We ran rev-vdW-DF2//r2SCAN+rVV10 on the reaction HfCp2Me2 → Hf(C5H5)Me2* + C5H5* (HfCp2Me2 = bis(cyclopentadienyl)dimethylhafnium) at a full inhibitor layer of acetic acid (bound by AcOH → C2H3O2* + ½ H2; 7.6 per nm²) on bare Ru(0001) (1.57 nm² cell) (remark: not checked against measurements; a structure isn't fully relaxed; a surface atom is drawn up, over an unknown barrier; the inhibitors move aside, over an unknown barrier; the top may be a constrained point on the way into the layer) and found that its ΔE<sub>TS</sub> (vs. separated reactants) is 6.42 eV. We ran rev-vdW-DF2//r2SCAN+rVV10 on the reaction Si(OH)(OtBu)3 → Si(OH)(OtBu)2* + OtBu* (Si(OH)(OtBu)3 = tris(tert-butoxy)(hydroxy)silane) at a full inhibitor layer of butanethiol (bound by BuSH → C4H9S* + ½ H2; 6.1 per nm²), less one molecule per cell, on clean (110) facet of W (1.48 nm² cell) (remark: not checked against measurements; a surface atom is drawn up, over an unknown barrier; from a constrained structure, not a true saddle; the reference layer relaxed to a lower form) and found that its ΔE<sub>TS</sub> (vs. separated reactants) is 6.77 eV, its activation barrier from the adsorbed state is 7.42 eV and its E<sub>TS</sub>(inhibited) − E<sub>TS</sub>(uninhibited), each at its best site is 8.25 eV. We ran optB88-vdW//r2SCAN+rVV10 on the reaction O-H* + LaCp3 → O-La(C5H5)2* + CpH (LaCp3 = tris(cyclopentadienyl)lanthanum) at a full inhibitor layer of (dimethylamino)trimethylsilane (bound by SiMe3(NMe2) + H* → SiC3H9* + C2H7N; 2.8 per nm²), less one molecule per cell, on a-SiO<sub>2</sub> with a surface OH coverage of 4.1 per nm² (1.45 nm² cell) (remark: not checked against measurements; one patch of a glass that a learned potential made; the slab has a lower form) and found that its ΔE<sub>TS</sub> (vs. separated reactants) is -0.62 eV, its activation barrier from the adsorbed state is 0.66 eV, its E<sub>TS</sub>(inhibited) − E<sub>TS</sub>(uninhibited), each at its best site is 0.52 eV, its adsorbed-product state energy with respect to the isolated reactants is -1.08 eV and its ΔE, separated reactants → separated products is -0.68 eV. We ran HSE06-D3(BJ)//r2SCAN+rVV10 on the reaction MoCl5 → MoCl4* + Cl* at a full inhibitor layer of ethanol (bound by EtOH + OH* → C2H5O* + H2O; 3.4 per nm²) on amorphous WO<sub>3</sub> with 4.1 OH/nm² (model of the native oxide on W) (1.46 nm² cell) (remark: not checked against measurements; one patch of a glass that a learned potential made) and found that its ΔE<sub>TS</sub> (vs. separated reactants) is -1.05 eV, its activation barrier from the adsorbed state is 0.06 eV, its E<sub>TS</sub>(inhibited) − E<sub>TS</sub>(uninhibited), each at its best site is -0.10 eV and its adsorbed-product state energy with respect to the isolated reactants is -1.33 eV. We ran r2SCAN+rVV10 on the reaction Ru(tmm)(CO)3 → C7H5O3Ru* + H* (by C-H scission; Ru(tmm)(CO)3 = tricarbonyl(trimethylenemethane)ruthenium) at a full inhibitor layer of aniline (bound by aniline → aniline*; 1.3 per nm²) on bare Ir(111) (1.59 nm² cell) (remark: not checked against measurements; other bonds change too) and found that its ΔE<sub>TS</sub> (vs. separated reactants) is -3.10 eV, its E<sub>TS</sub>(inhibited) − E<sub>TS</sub>(uninhibited), each at its best site is -0.12 eV and its adsorbed-product state energy with respect to the isolated reactants is -3.64 eV. When the reaction CCTBA → Co2(CO)6* + C6H10* (CCTBA = dicobalt hexacarbonyl tert-butylacetylene) at a full inhibitor layer of butanethiol (bound by BuSH → C4H9S* + ½ H2; 5.6 per nm²), less one molecule per cell, on clean TiN(100) surface (1.78 nm² cell) is calculated with r2SCAN+rVV10 (remark: not checked against measurements; a surface atom is drawn up, over an unknown barrier; from a constrained structure, not a true saddle; the inhibitors move aside, over an unknown barrier; the reference layer relaxed to a lower form), the ΔE<sub>TS</sub> (vs. separated reactants) is 6.45 eV. We ran optB88-vdW//r2SCAN+rVV10 on the reaction Hf(NMe2)4 → HfC8H24N4(H)* (in which the surface's O-H bond parts, with what it took from the surface in brackets; Hf(NMe2)4 = tetrakis(dimethylamido)hafnium) at a full inhibitor layer of butyltrihydroxysilane (bound by Si(nBu)(OH)3 + OH* → SiC4H11O3* + H2O; 4.2 per nm²), less one molecule per cell, on a-HfO<sub>2</sub> with a surface OH coverage of 6.7 per nm² (1.19 nm² cell) (remark: not checked against measurements; from a constrained structure, not a true saddle; one patch of a glass that a learned potential made; the reference layer relaxed to a lower form) and found that its ΔE<sub>TS</sub> (vs. separated reactants) is -0.95 eV and its activation barrier from the adsorbed state is 0.29 eV. We ran rev-vdW-DF2//r2SCAN+rVV10 on the reaction Si-H* + MoF6 → Si-F* + MoHF5 on H-covered Si<sub>0.5</sub>Ge<sub>0.5</sub>(100)-(2×1) in which both atoms of every dimer carry one H each (1.22 nm² cell) (remark: r2SCAN+rVV10 missed its lab check on barriers; one random arrangement of the alloy; the path was followed in a higher electronic state) and found that its ΔE<sub>TS</sub> (vs. separated reactants) is 0.32 eV. When the reaction Si(OH)(OtBu)3 → Si(OH)(OtBu)2* + OtBu* (Si(OH)(OtBu)3 = tris(tert-butoxy)(hydroxy)silane) at a full inhibitor layer of butanethiol (bound by BuSH → C4H9S* + ½ H2; 5.9 per nm²) on clean (110) facet of Mo (1.54 nm² cell) is calculated with r2SCAN+rVV10 (remark: not checked against measurements; a structure isn't fully relaxed; a surface atom is drawn up, over an unknown barrier; from a constrained structure, not a true saddle), the ΔE<sub>TS</sub> (vs. separated reactants) is 9.94 eV, the activation barrier from the adsorbed state is 10.58 eV and the E<sub>TS</sub>(inhibited) − E<sub>TS</sub>(uninhibited), each at its best site is 11.62 eV. When the reaction Co(CO)3(NO) → Co(CO)2(NO)* + CO* at a full inhibitor layer of butanethiol (bound by BuSH → C4H9S* + ½ H2; 6.1 per nm²) on bare Cu(111) (1.48 nm² cell) is calculated with rev-vdW-DF2//r2SCAN+rVV10 (remark: not checked against measurements; from a constrained structure, not a true saddle; the inhibitors move aside, over an unknown barrier), the ΔE<sub>TS</sub> (vs. separated reactants) is 3.60 eV, the activation barrier from the adsorbed state is 3.90 eV and the E<sub>TS</sub>(inhibited) − E<sub>TS</sub>(uninhibited), each at its best site is 4.02 eV. We ran optB88-vdW//r2SCAN+rVV10 on the reaction O-H* + MoCl5 → O-MoCl4* + HCl at a full inhibitor layer of pinacolborane (bound by HBpin + H* → BC6H12O2* + H2; 2.7 per nm²), less one molecule per cell, on a-Al<sub>2</sub>O<sub>3</sub> with a surface OH coverage of 7.2 per nm² (1.11 nm² cell) (remark: not checked against measurements; one patch of a glass that a learned potential made; the slab has a lower form) and found that its ΔE<sub>TS</sub> (vs. separated reactants) is -0.27 eV, its activation barrier from the adsorbed state is 1.13 eV, its E<sub>TS</sub>(inhibited) − E<sub>TS</sub>(uninhibited), each at its best site is 0.96 eV, its adsorbed-product state energy with respect to the isolated reactants is -1.14 eV and its ΔE, separated reactants → separated products is -1.35 eV. When the reaction Ru(tmm)(CO)3 → Ru(tmm)(CO)2* + CO (Ru(tmm)(CO)3 = tricarbonyl(trimethylenemethane)ruthenium) at a full inhibitor layer of pinacolborane (bound by HBpin + H* → BC6H12O2* + H2; 1.7 per nm²), less one molecule per cell, on amorphous Si<sub>3</sub>N<sub>4</sub> film surface with NH<sub>2</sub> and NH site densities of 4.3 and 4.3 nm⁻², respectively (1.16 nm² cell) is calculated with rev-vdW-DF2//r2SCAN+rVV10 (remark: not checked against measurements; an unconfirmed saddle; its edge-sharing tetrahedra may be unusually reactive; one patch of a glass that a learned potential made; the slab has a lower form), the ΔE<sub>TS</sub> (vs. separated reactants) is 0.97 eV, the activation barrier from the adsorbed state is 1.63 eV and the E<sub>TS</sub>(inhibited) − E<sub>TS</sub>(uninhibited), each at its best site is -0.02 eV.